Simulation summary

r2SCAN predicts that Pd2LiAu4 [Immm, no. 71] has a vt (polycrystal) of 1.502 km/s and a Debye temperature from elastic constants of 200.1 K.
r2SCAN gives BaCa2Au2 [Cmc21] a unit cell dimension a of 4.391 Å, a b lattice parameter of 14.82 Å and a unit-cell parameter c of 9.747 Å.
HSE06 predicts that the (11-20) surface of CdO [P63/mmc] (9.6 Å film) has a surface formation energy of 0.83 J/m². Measurements on CdO (Fm-3m) find a mean surface energy of 0.5 J/m² (rough surface enthalpy from heat of dissolution of powder, heat of solution calorimetry).
r2SCAN gives a scandium substitutional on strontium (ScSr) in cubic strontium titanate (site fraction 1/8) a theoretical maximum gap around the Fermi energy of 2.413 eV and a theoretical occupied-unoccupied gap of 0.000 eV. When undoped SrTiO3 (Pm-3m) is measured, the band gap is 3.2 eV (bulk).
HSE06 gives Al2Ga2InP5 [Cm, no. 8] a minimum interatomic distance of 2.354 Å.
r2SCAN predicts that a sheet of In2TeSe [P63mc] (2 layers) (remark: doubtful) has an EA of 4.67 eV.
PBEsol predicts that the (001) facet of Pd2Eu5 [C2/c, no. 15] (11.4 Å thick film) has an average nearest-neighbor distance ⟨dNN⟩ of 2.921 Å, a distance between the top and bottom atomic planes of the slab of 10.13 Å and a minimum interatomic distance of 2.758 Å.
r2SCAN gives the (110) facet of NiTiZr2 [P4mm, no. 99] (6.5 Å thick film) a surface formation energy of 1.70 J/m².
PBEsol gives a barium substitutional on tantalum (BaTa) in beta-ditantalum nitride (site fraction 1/18) a substitution energy of 5.67 eV.
r2SCAN+rVV10 gives a gold substitutional on cadmium (AuCd) in HgCdTe2 [I-42d, no. 122] (site fraction 1/8) (remark: doubtful) a total spin magnetic moment of the cell of 0.250 μB and a highest spin magnetic moment among all atomic sites of 0.038 μB.
r2SCAN predicts that TiNb2Hf2C5 [R-3m, no. 166] has a unit cell dimension a of 3.195 Å and a unit-cell parameter c of 39.05 Å.
r2SCAN+rVV10 gives a hydrogen substitutional on oxygen (HO) in antiperovskite SnBa3O [Pm-3m, no. 221] (site fraction 1/8) (remark: doubtful: it includes the strain energy of another functional's geometry) a substitution energy of 5.27 eV.